Computed values

* BaSrSi in Pnma, (100) surface, 8.4 Å film: SG4 (remark: doubtful: the gap is so narrow that the bands may be crossed or inverted) calculated smallest valence-to-conduction band gap at the same k-point 0.140 eV
* Cs2PdH2 in Pnnm, neutral Cs vacancy, 30-atom cell: GGA-PBEsol calculated maximum gap around the Fermi energy 1.979 eV, calculated highest occupied to lowest unoccupied eigenvalue gap 0.000 eV
* WTi3Mo2C6 in C2/m, (100) surface, 9.2 Å film: r2SCAN+SOC average DOS within approximately ±0.2 eV of the Fermi level 0.385 states/eV per atom
* Ba2CaSnTe4 in P2/m, monoclinic, neutral Sn vacancy, 32-atom supercell, elemental reference states: optB88-vdW (remark: doubtful: it includes the strain energy of another functional's geometry) E_f 2.6 eV
* Mg2Pd3Sn in P-3m1, trigonal, (10-10) slab, 11.7 Å slab: AM05 vacuum work function 3.3 eV
* MgPd2Zn in I4/mmm, neutral Pd-on-Zn antisite, 32-atom cell: r2SCAN meta-GGA mean radial displacement of the defect's first coordination shell (positive outward) 0.015 Å, largest displacement of a host atom 0.115 Å
* Ti2MoCu in Fm-3m, cubic: PET-OMAD-S (machine-learned potential) (remark: without LO-TO splitting) highest phonon wavenumber at q = 0 (without LO–TO splitting) 259 cm⁻¹
* Sr2AlO4 in I4/mmm: r2SCAN meta-GGA ΔE_f -2.9 eV per atom
* nickel pyrovanadate in C2/m, monoclinic: B3LYP calculated maximum gap around the Fermi energy 3.474 eV, calculated highest occupied to lowest unoccupied eigenvalue gap 3.474 eV, maximum site-projected spin moment 1.733 μ_B
* rhombohedral perovskite lanthanum aluminate, W replacing La, on 1 of 8 sublattice sites: HSE06 hybrid DFT (remark: doubtful: it includes the strain energy of another functional's geometry) energy of substitution 9.1 eV
* YNi4ZnSn2 in R-3m, (11-20) surface, 10.5 Å film: HSE06 hybrid DFT average DOS within approximately ±0.2 eV of the Fermi level 0.404 states/eV per atom
* Sr2ZnAl3 in Cm, monoclinic: GGA-PBEsol (remark: without LO-TO splitting) highest phonon wavenumber at q = 0 (without LO–TO splitting) 298 cm⁻¹